DFT results

## non-crystalline In2O3, O atom (neighbours In at 2.07 Å (which has 6 O), In at 2.09 Å (5 O), In at 2.11 Å (5 O); 2.71 Å from the defect) at interstitial H (charge -1; as H on metal; nearest metals In at 2.0 Å, In at 2.0 Å, In at 2.6 Å, In at 2.8 Å and In at 3.4 Å)
LAK ΔSCF on r2SCAN geometries results
remark: not checked against measurements; a learned potential made the glass; usually not the lowest form at this charge; without the cell's charged background, about 0.2 eV higher per unit of positive charge
O 1s core-level shift (CLS) from the mean O binding energy in the pristine film: -0.88 eV

## Si(001) with an overlayer of SiO2 (model 3), O atom (bonded to 2 Si at 1.60 Å with an angle of 162°; 3.2 Å from the defect's centre; 2.2 Å into the amorphous SiO2 from the interface) at a Si dangling bond (backed by three Si) with added F (charge 0; 0.1 Å into the Si from the interface) in a stack
PBEsol ΔSCF on HSE06 geometries results
remark: atoms' shifts narrowly missed their lab check; one small model of the interface
ΔBE(O 1s) vs. the interior mean of defect-free amorphous SiO2: -0.18 eV
oxygen 1s chemical shift excluding final-state screening, referred to the average photoemission line inside the amorphous SiO2 film without the defect: -0.03 eV
O 1s binding energy shift arising from final-state effects, relative to the average line inside the amorphous SiO2 in the absence of the defect: -0.15 eV

## a-InGaZnO4 (cooling rate 3 K/ps), O atom (of a hydroxyl; neighbours In at 2.13 Å (which has 6 O), Zn at 2.29 Å (5 O), In at 2.35 Å (6 O); H at 1.002 Å; 1.0 Å from the defect) at interstitial H (charge -1; as a hydroxyl; nearest metals Ga at 2.4 Å, Zn at 2.6 Å, Ga at 2.6 Å, In at 2.7 Å and In at 2.9 Å)
LAK ΔSCF on r2SCAN geometries results
remark: a learned potential made the glass; metals trap two of the electrons, and in HSE06 such forms are almost never as stable as charge +1; includes a lasting rearrangement of the glass; without the cell's charged background, about 0.2 eV higher per unit of positive charge
O 1s core-level shift (CLS) from the mean O binding energy in the pristine film: 0.48 eV

## amorphous In-Ga-Zn oxide (In:Ga:Zn = 1:4:1), O atom (neighbours Ga at 1.89 Å (which has 4 O), Ga at 1.91 Å (5 O), Ga at 2.03 Å (4 O); 2.38 Å from the defect) at interstitial H (charge -1; as H on metal; nearest metals Zn at 1.6 Å, Ga at 1.8 Å, Ga at 2.7 Å, Ga at 3.4 Å and Ga at 3.4 Å)
r2SCAN ΔSCF results
remark: not checked against measurements; a learned potential made the glass; usually not the lowest form at this charge; without the cell's charged background, about 0.2 eV higher per unit of positive charge
O 1s core-level shift (CLS) from the mean O binding energy in the pristine film: 0.29 eV